lithium peroxide (P42/mnm), -3% isotropic strain within the (001) plane by HSE06+BSE -> lowest direct exciton binding energy 3.831 eV, lowest bright exciton energy 4.949 eV
h-boron nitride (P63/mmc), shear strain of +4.5% between the [11-20] and [1-100] directions by HSE06+BSE -> lowest direct exciton binding energy 0.783 eV, lowest bright exciton energy 5.177 eV, 589 nm refractive index with excitonic contributions included 2.190 [experiment: unstrained BN (3-coordinated, P63/mmc): refractive index 1.952 (at 589 nm, mean over crystal directions); unstrained BN (hBN, P63/mmc): exciton binding energy 149 meV (single crystal, optical absorption and cathodoluminescence)]
BaMg2O3 (Immm) by G0W0+BSE -> lowest direct exciton binding energy 0.504 eV, 589 nm refractive index with excitonic contributions included 1.992
aluminum monosulfide (R-3m) by HSE06+BSE -> lowest direct exciton binding energy 0.444 eV, lowest bright exciton energy 2.847 eV, 589 nm refractive index with excitonic contributions included 2.672
Sc2SbAsO6 (R3m), -0.8% isotropic strain within the (10-10) plane by HSE06+BSE -> lowest direct exciton binding energy 0.583 eV, lowest bright exciton energy 4.779 eV, 589 nm refractive index with excitonic contributions included 2.198
CsKS (R-3m) by HSE06+BSE -> lowest direct exciton binding energy 0.654 eV
AsCl2Br (P1) by HSE06+BSE -> lowest direct exciton binding energy 1.645 eV, lowest bright exciton energy 2.503 eV
HfZr2TiO8 (Pm) by G0W0+BSE -> lowest direct exciton binding energy 1.367 eV, lowest bright exciton energy 4.606 eV, 589 nm refractive index with excitonic contributions included 1.848
RbMgInCl6 (P312) by HSE06+BSE -> lowest direct exciton binding energy 1.597 eV, lowest bright exciton energy 3.990 eV, 589 nm refractive index with excitonic contributions included 1.794
RbBrF2 (P63/mmc), +1% isotropic strain within the (0001) plane by HSE06+BSE -> lowest direct exciton binding energy 3.717 eV, lowest bright exciton energy 3.242 eV
zircon-type scandium vanadate (I41/amd), P = 8 GPa by HSE06+BSE -> lowest direct exciton binding energy 0.440 eV, 589 nm refractive index with excitonic contributions included 2.303
Ba2AuO2Br (R-3m) by HSE06+BSE -> lowest direct exciton binding energy 0.959 eV, lowest bright exciton energy 2.637 eV